Calculated properties

Crystal & System & Functional & Remark & Result \\
\hline
N on O's site in amorphous In-Ga-Zn oxide (In:Ga:Zn = 5:1:6) & at an O site originally bonded to Ga at 1.84 Å, In at 2.06 Å, In at 2.16 Å, Fermi level at the conduction band minimum, against ½N2 and ½O2 & HISS & a learned potential made the glass; not checked against measurements, and a related check on crystals missed; a single hole may be bound too weakly; one site in one model & formation energy of the defect in the 0 charge state 4.70 eV \\
a-InGaZnO$_{4}$ (cooled at 3 K/ps) with interstitial Cl & at a site where it relaxes in charge state -1 to a chloride ion with one Cl–Ga bond of 2.56 Å and two Cl–Zn bonds of 2.78 and 2.79 Å, Fermi level at the CBM, relative to ½Cl$_{2}$ & DFT-r2SCAN & a learned potential made the glass; not checked against measurements; one site in one model & formation energy of the defect in the -1 charge state -0.78 eV \\
MoCpN(CO) adsorbed on Mo(110) & - & RPBE//rev-vdW-DF2 & the same calculation in rev-vdW-DF2 missed its lab check & E$_{f}$ [Mo(s)/CH$_{4}$(g)/H$_{2}$O(g)/NH$_{3}$(g)/H$_{2}$(g) references] 5.74 eV \\
N$_{2}$ interstitial in amorphous In-Zn oxide with a cation ratio of In:Zn = 1:3 & average over void-adjacent sites, E$_{F}$ = E$_{C}$, referenced to gas-phase N$_{2}$ & HSE06 (relaxed in HSE06) & a learned potential made the glass; not checked against measurements; without dispersion & formation energy of the defect in the 0 charge state 1.97 eV \\
Rh(CH$_{2}$CHCH$_{2}$) adsorbed on the Rh (211) facet & - & RPBE//rev-vdW-DF2 & the same calculation in rev-vdW-DF2 missed its lab check & energy of formation from Rh(s), CH$_{4}$(g) and H$_{2}$(g) 2.90 eV \\
CCC* on Al/Sc-terminated Al$_{3}$Sc(111) & - & r2SCAN+rVV10//rev-vdW-DF2 & the same calculation in rev-vdW-DF2 missed its lab check & energy of formation from CH$_{4}$(g) and H$_{2}$(g) 5.58 eV \\
CH$_{2}$CN* on Si-terminated CoSi$_{2}$(111) & - & RPBE//rev-vdW-DF2 & the same calculation in rev-vdW-DF2 missed its lab check & formation energy relative to CH$_{4}$(g), NH$_{3}$(g) and H$_{2}$(g) 3.92 eV \\
SiH/MoSi$_{2}$(10$\bar{1}$1) (hexagonal phase, Si termination) & - & optB88-vdW//rev-vdW-DF2 & the same calculation in rev-vdW-DF2 missed its lab check & energy of formation from SiH$_{4}$(g) and H$_{2}$(g) -0.71 eV \\
NH$_{2}$NH adsorbed on the Cu (111) facet & - & RPBE//rev-vdW-DF2 & the same calculation in rev-vdW-DF2 missed its lab check & energy of formation from NH$_{3}$(g) and H$_{2}$(g) 2.31 eV \\
N on O's site in amorphous In-Ga-Zn oxide (In:Ga:Zn = 3:1:2) & at an O site originally bonded to Zn at 1.93 Å, In at 2.17 Å, Zn at 2.22 Å, In at 2.26 Å, Fermi level at the conduction band minimum, against ½N2 and ½O2 & HISS & a learned potential made the glass; not checked against measurements, and a related check on crystals missed; a single hole may be bound too weakly; one site in one model & formation energy of the defect in the 0 charge state 4.90 eV \\
Al(N(CH$_{3}$)$_{2}$)(CH$_{3}$) on the Al-terminated Al$_{3}$Ta(110) surface & - & rev-vdW-DF2 & this method missed its lab check & formation energy relative to Al(s), CH$_{4}$(g), NH$_{3}$(g) and H$_{2}$(g) 0.72 eV \\
a-InGaZnO (In:Ga:Zn = 1:4:1) with one O atom replaced by N & in place of an O atom that had three Ga neighbors at 1.85, 1.91 and 2.01 Å, Fermi level at the bottom of the conduction band, with 1/2 N$_{2}$ and 1/2 O$_{2}$ as references & HSE06 (relaxed in HSE06) & a learned potential made the glass; not checked against measurements, and a related check on crystals missed; one site in one model & formation energy of the defect in the +1 charge state 4.76 eV; formation energy of the defect in the 0 charge state 4.38 eV; formation energy of the defect in the -1 charge state 3.43 eV \\
BC adsorbed on Ru/Si-terminated CsCl-type RuSi(110) & - & rev-vdW-DF2 & this method missed its lab check; the surface itself rearranges & formation energy relative to BH$_{3}$(g), CH$_{4}$(g) and H$_{2}$(g) 1.29 eV \\
CHNH$_{2}$ adsorbed on the Co (0001) facet & - & optB88-vdW//rev-vdW-DF2 & the same calculation in rev-vdW-DF2 missed its lab check & formation energy relative to CH$_{4}$(g), NH$_{3}$(g) and H$_{2}$(g) 1.17 eV \\
Al(CH3CH(CH2)CH3)(Me-amd) adsorbed on Al/Ir-terminated IrAl(110) & Me-amd: N,N'-dimethylacetamidinate & optB88-vdW//rev-vdW-DF2 & the same calculation in rev-vdW-DF2 missed its lab check & formation energy relative to Al(s), CH$_{4}$(g), NH$_{3}$(g) and H$_{2}$(g) 3.09 eV \\
CHNH$_{2}$/C54-TiSi$_{2}$(111) (Si-terminated) & - & optB88-vdW//rev-vdW-DF2 & the same calculation in rev-vdW-DF2 missed its lab check & formation energy relative to CH$_{4}$(g), NH$_{3}$(g) and H$_{2}$(g) 1.21 eV \\
NH2 adsorbed on Si-terminated IrSi(011) (axes b < a < c) & - & r2SCAN+rVV10//rev-vdW-DF2 & the same calculation in rev-vdW-DF2 missed its lab check & energy of formation from NH$_{3}$(g) and H$_{2}$(g) -1.07 eV \\
interstitial F in amorphous In2O3 & at a site where it rests at charge -1 as a fluoride ion, with F bonded to In at 2.21 Å, In at 2.34 Å, Fermi level at the conduction band minimum, against ½F2 & DFT-HSE06 & a learned potential made the glass; not checked against measurements; one site in one model & formation energy of the defect in the -1 charge state -2.60 eV \\
an O vacancy near the interface of amorphous SiO2 on amorphous InGaZnO4 & 2.2 Å into the amorphous InGaZnO4 from interface 1, at a site bonded to 1 Ga + 1 In + 1 Zn, Fermi level at the VBM of amorphous InGaZnO4, against O2 molecules & DFT-r2SCAN & one site in one model; a lower structure may be missing; not checked against measurements & formation energy, charge state +2 0.69 eV \\
Ta(HF)(NH) adsorbed on N-terminated ε-TaN(10-11) & - & RPBE//rev-vdW-DF2 & the same calculation in rev-vdW-DF2 missed its lab check; some starts fell apart, so it may be short-lived & formation energy relative to Ta(s), HF(g), NH$_{3}$(g) and H$_{2}$(g) -0.40 eV \\
RuH2(PF3)2 adsorbed on Ru(0001) & - & r2SCAN+rVV10//rev-vdW-DF2 & the same calculation in rev-vdW-DF2 missed its lab check; a ligand is bound by another atom than usual & formation energy relative to Ru(s), HF(g), PH$_{3}$(g) and H$_{2}$(g) -6.54 eV \\
CH$_{2}$NC adsorbed on the Ir (111) facet & - & optB88-vdW//rev-vdW-DF2 & the same calculation in rev-vdW-DF2 missed its lab check & formation energy relative to CH$_{4}$(g), NH$_{3}$(g) and H$_{2}$(g) 2.71 eV \\
F interstitial in amorphous In-Ga-Zn-O (In:Ga:Zn = 4:2:3) & fluoride site in the -1 state, F–cation distances 2.23 Å (In), 2.25 Å (In), 2.49 Å (Zn), E$_{F}$ at the CB edge, w.r.t. ½F$_{2}$ & DD-PBE0 & a learned potential made the glass; not checked against measurements; one site in one model & formation energy of the defect in the -1 charge state -2.80 eV \\
single-atom O adsorbate on the Pt(111) facet & - & optB88-vdW//rev-vdW-DF2 & the same calculation in rev-vdW-DF2 missed its lab check & energy of formation from H$_{2}$O(g) and H$_{2}$(g) 1.05 eV \\